Computed values

ruthenium aluminide (RuAl) (#221), step running parallel to [011] on Al-terminated (100) terraces, unreconstructed, one layer high, from the vicinal (5 -1 1) surface with terraces 10.5 Å wide, second lowest-energy edge termination in PBEsol at midway chemical potentials, whose least coordinated atom is Al with 4 neighbours, with 1 more Al atom per period than the crystal and its terraces would have / LDA on rescaled PBEsol geometries (remark: such dipoles came out smaller than the few measured ones) / step-edge dipole p$_{step}$ per unit cell along the step (positive if the work function drops): -0.617 D
aluminum (Al) (#225), close-packed A-step edge (square microfacet) on the (111) face, unreconstructed, one layer high, from the vicinal (112) surface with terraces 6.6 Å wide / DFT (PBEsol) (remark: such dipoles came out smaller than the few measured ones) / step-edge dipole p$_{step}$ per unit cell along the step (positive if the work function drops): -0.052 D
copper (Cu) (#225), [011] step on the (100) surface, unreconstructed, one layer high, from the vicinal (11 -1 1) surface with terraces 13.9 Å wide / r²SCAN+rVV10 on rescaled PBEsol geometries (remark: such dipoles came out smaller than the few measured ones) / step-edge dipole p$_{step}$ per unit cell along the step (positive if the work function drops): 0.038 D
tungsten (W) (#229), [001] step on the (110) surface, unreconstructed, one layer high, from the vicinal (320) surface with terraces 11.2 Å wide / RPBE on rescaled PBEsol geometries (remark: such dipoles came out smaller than the few measured ones) / step-edge dipole p$_{step}$ per unit cell along the step (positive if the work function drops): 0.300 D
ruthenium (Ru) (#194), [1$\bar{2}$10] step (for a miscut toward (10$\bar{1}$0)) on the (10$\bar{1}$1) surface, unreconstructed, terrace ending in a close pair of planes, one layer high, from the vicinal (40-43) surface with terraces 18.2 Å wide, lowest-energy edge termination in PBEsol, whose least coordinated atom is Ru with 8 neighbours / RPBE on rescaled PBEsol geometries (remark: such dipoles came out smaller than the few measured ones) / step-edge dipole p$_{step}$ per unit cell along the step (positive if the work function drops): 0.053 D
rhodium (Rh) (#225), [011] step on the (100) surface, unreconstructed, one layer high, from the vicinal (11 -1 1) surface with terraces 14.7 Å wide / LDA on rescaled PBEsol geometries (remark: such dipoles came out smaller than the few measured ones) / step-edge dipole p$_{step}$ per unit cell along the step (positive if the work function drops): 0.105 D
NiSi2, B step (close-packed, with a triangular microfacet) on the (111) surface, fluorite structure, unreconstructed, terrace ending in a whole Si-Ni-Si layer, one layer high, from the vicinal (110) surface with terraces 4.4 Å wide, lowest-energy edge termination in PBEsol at midway chemical potentials, whose least coordinated atom is Ni with 6 neighbours, stoichiometric / LDA on rescaled PBEsol geometries (remark: such dipoles came out smaller than the few measured ones) / step-edge dipole p$_{step}$ per unit cell along the step (positive if the work function drops): -0.062 D
molybdenum disilicide (MoSi$_{2}$), [1$\bar{1}$0] step on the (110) surface, C11b structure, unreconstructed, one layer high, from the vicinal (1 1 -1) surface with terraces 7.8 Å wide, lowest-energy edge termination in PBEsol at midway chemical potentials, whose least coordinated atom is Si with 5 neighbours, with 1 more Si atom per period than the crystal and its terraces would have / r²SCAN+rVV10 on rescaled PBEsol geometries (remark: such dipoles came out smaller than the few measured ones) / step-edge dipole p$_{step}$ per unit cell along the step (positive if the work function drops): -0.219 D
nickel monoaluminide (NiAl) (#221), step running parallel to [010] on Al-terminated (100) terraces, unreconstructed, one layer high, from the vicinal (501) surface with terraces 14.3 Å wide, second lowest-energy edge termination in PBEsol at midway chemical potentials, whose least coordinated atom is Al with 6 neighbours, with 0.5 more Al atoms per period than the crystal and its terraces would have / LDA on rescaled PBEsol geometries (remark: such dipoles came out smaller than the few measured ones) / step-edge dipole p$_{step}$ per unit cell along the step (positive if the work function drops): -0.068 D
titanium nitride (TiN) (#225), close-packed ledge of type B (triangular microfacet) on the (111) surface, N-terminated,, unreconstructed, one layer high, from the vicinal (221) surface with terraces 8.6 Å wide, lowest-energy edge termination in PBEsol at midway chemical potentials, whose least coordinated atom is N with 3 neighbours, with 0.67 fewer N atoms per period than the crystal and its terraces would have / r²SCAN+rVV10 on rescaled PBEsol geometries (remark: such dipoles came out smaller than the few measured ones) / step-edge dipole p$_{step}$ per unit cell along the step (positive if the work function drops): 1.645 D
scandium trialuminide (Al$_{3}$Sc), B step edge (close-packed, triangular microfacet) on the (111) face, L12 structure, unreconstructed, one layer high, from the vicinal (221) surface with terraces 8.3 Å wide, lowest-energy edge termination in PBEsol at midway chemical potentials, whose least coordinated atom is Sc with 7 neighbours, with 0.33 more Sc atoms per period than the crystal and its terraces would have / RPBE on rescaled PBEsol geometries (remark: such dipoles came out smaller than the few measured ones) / step-edge dipole p$_{step}$ per unit cell along the step (positive if the work function drops): 0.533 D
CoSi2, A step (close-packed, with a square microfacet) on the (111) surface, fluorite structure, unreconstructed, terrace ending in a whole Si-Co-Si layer, one layer high, from the vicinal (113) surface with terraces 5.4 Å wide, third lowest-energy edge termination in PBEsol at midway chemical potentials, whose least coordinated atom is Co with 4 neighbours, with 1 fewer Si atom per period than the crystal and its terraces would have / r²SCAN+rVV10 on rescaled PBEsol geometries (remark: such dipoles came out smaller than the few measured ones) / step-edge dipole p$_{step}$ per unit cell along the step (positive if the work function drops): 0.689 D
tungsten disilicide (WSi$_{2}$), [1$\bar{1}$0] step on the (110) surface, C11b structure, unreconstructed, one layer high, from the vicinal (1 1 -1) surface with terraces 7.8 Å wide, lowest-energy edge termination in PBEsol at midway chemical potentials, whose least coordinated atom is Si with 5 neighbours, with 1 more Si atom per period than the crystal and its terraces would have / r²SCAN+rVV10 on rescaled PBEsol geometries (remark: such dipoles came out smaller than the few measured ones) / step-edge dipole p$_{step}$ per unit cell along the step (positive if the work function drops): -0.112 D
molybdenum (Mo) (#229), [1$\bar{1}$1] step on the (110) surface, unreconstructed, one layer high, from the vicinal (6 5 -1) surface with terraces 14.1 Å wide / r²SCAN+rVV10 on rescaled PBEsol geometries (remark: such dipoles came out smaller than the few measured ones) / step-edge dipole p$_{step}$ per unit cell along the step (positive if the work function drops): 0.170 D
Ta (Im-3m), step along [1-11] on the (110) surface, unreconstructed, one layer high, from the vicinal (5 4 -1) surface with terraces 12.1 Å wide / RPBE on rescaled PBEsol geometries (remark: such dipoles came out smaller than the few measured ones) / step-edge dipole p$_{step}$ per unit cell along the step (positive if the work function drops): 0.362 D
iridium (Ir) (#225), [010] step on the (100) surface, unreconstructed, one layer high, from the vicinal (701) surface with terraces 13.4 Å wide / RPBE on rescaled PBEsol geometries (remark: such dipoles came out smaller than the few measured ones) / step-edge dipole p$_{step}$ per unit cell along the step (positive if the work function drops): 0.283 D